Calculated properties

Crystal  System  Method  Remark  Quadrupole coupling C_Q of ¹⁷O [MHz]  Field-gradient asymmetry η
amorphous-phase InGaZnO4  O atom (bonded to 2 Ga and 2 Zn; 4.00 Å from the defect) at interstitial H (charge -1; as H on metal; nearest metals In at 1.8 Å, In at 1.8 Å, Ga at 2.7 Å, Ga at 3.1 Å and In at 3.2 Å)  r2SCAN  such values missed their lab check; a learned potential made the glass; usually not the lowest form at this charge  2.98  0.44